Benchmark for Ti3TlN (Pm-3m)

### Lattice constant a
| source | value | notes |
|---|---|---|
| DFT-PBE | 4.212 Å | calculated |
| DFT-PBEsol | 4.158 Å | calculated |
| DFT (r2SCAN) | 4.195 Å | calculated |
| expt. | 4.191 Å | perovskite |